Simulation summary

1. Si at the Σ5 [001] symmetric tilt grain boundary with (310) boundary plane in fcc Cu, 1.24 solute atoms per nm²: DFT (PBEsol) (remark: the same calculation in r2SCAN missed its lab check) solute segregation energy from its most stable site in bulk Cu to the most favourable segregation site (negative for exothermic segregation) -0.34 eV